r2SCAN+rVV10 run on Hf₂SbSe₂ [R-3m] finished: density of states at the Fermi energy = 0.41 per eV per atom
r²SCAN run on Mg₁₄VSn [Amm2] finished: density of states at the Fermi energy = 0.36 per eV per atom
r²SCAN run on MnFeAl₂ [I4/mmm] finished: density of states at the Fermi energy = 0.47 per eV per atom
r²SCAN run on HfTi₃Zn₈ [P3m1] finished: density of states at the Fermi energy = 0.47 per eV per atom
r²SCAN run on SrAg2Sn2 [I4/mmm] finished: density of states at the Fermi energy = 0.32 per eV per atom
r²SCAN run on Ti₆AlBi [Amm2] finished: density of states at the Fermi energy = 0.72 per eV per atom
r²SCAN run on Ir₂AuZn₄ [Cmmm] finished: density of states at the Fermi energy = 0.26 per eV per atom
r²SCAN run on CaPd6Ga12 [R-3m] finished: density of states at the Fermi energy = 0.20 per eV per atom
r²SCAN run on HfZr₂ [P-62m] finished: density of states at the Fermi energy = 0.72 per eV per atom
r²SCAN run on Sc₃Ga₄Al₂ [C2/m] finished: density of states at the Fermi energy = 0.35 per eV per atom
r²SCAN run on CsCl-type LaMg finished: density of states at the Fermi energy = 1.07 per eV per atom
r²SCAN run on YAgAl3 [I4mm] finished: density of states at the Fermi energy = 0.20 per eV per atom
r²SCAN run on Y₂IrPdSi₄ [Amm2] finished: density of states at the Fermi energy = 0.32 per eV per atom
r²SCAN run on Y3MgSc3Se8 [R-3m] finished: density of states at the Fermi energy = 0.29 per eV per atom
r²SCAN run on L12 Fe₃Ge finished: density of states at the Fermi energy = 0.35 per eV per atom
r²SCAN run on CoNi3Si4 [Pm] finished: density of states at the Fermi energy = 0.25 per eV per atom